α-Al2O3 (space group R-3c), Ca on Al's site next to Si on Al's site, charge +1, spin 1/2, about C1 symmetry, nucleus: Al with 6 O at 1.80 to 2.18 Å, 2.18 Å from the atom with the most spin by PBEsol on HSE06 geometries (remark: the isotropic part lacks core polarization) -> ²⁷Al Fermi contact coupling A_iso -14.2 MHz, ²⁷Al anisotropic hyperfine constant b (A∥ = a + 2b) 0.07 MHz
polar orthorhombic (Pca21) ZrO2, (101) film at 0% biaxial strain, lowest unconstrained path found for polarization reversal in 32 formula units by DFT (LDA) (remark: not checked against measurements; its saddle is one of uniform reversal) -> energy barrier for polarization reversal 39.7 meV per formula unit